ordered W0.5Mo0.5N [P3m1] was studied in r2SCAN, where its lowest optical phonon frequency at Γ (imaginary shown as negative) equals 99.13 1/cm.
the Ir-Co compound IrCo5 [Cmmm] was studied in MACE-MPA-0 (machine-learned potential), where its lowest optical phonon frequency at Γ (imaginary shown as negative) equals 122.9 1/cm.
Within PET-OMAD-S+D3(BJ) (machine-learned potential), MoSeTe [Cm] is found to have a lowest optical phonon frequency at Γ (imaginary shown as negative) of 32.39 1/cm.
Within PET-MAD-S 1.6+D3(BJ) (machine-learned potential), BiSbTe3 [Cm] is found to have a lowest optical phonon frequency at Γ (imaginary shown as negative) of 36.09 1/cm.
InGaAlN3 [P3m1] was studied in PBE, where its lowest optical phonon frequency at Γ (imaginary shown as negative) equals 92.62 1/cm.
S2Se2SnZr [Pm] was studied in MACE-MPA-0+D3(BJ) (machine-learned potential), where its lowest optical phonon frequency at Γ (imaginary shown as negative) equals 57.83 1/cm.
Within PBE+D3(BJ), Hf3S4Se2 [C2/m] is found to have a lowest optical phonon frequency at Γ (imaginary shown as negative) of 51.09 1/cm.
lead cadmium telluride (PbCdTe2) [R-3m] was studied in PBEsol, where its lowest optical phonon frequency at Γ (imaginary shown as negative) equals 54.92 1/cm.